Ti2BiScO6 (R3, no. 146) by r2SCAN+rVV10 -> net spin moment 0.20 μ_B/atom
Pd2Ni2GeSi3 (Pm, no. 6) by PBE -> mean atomic volume 14.1 Å3/atom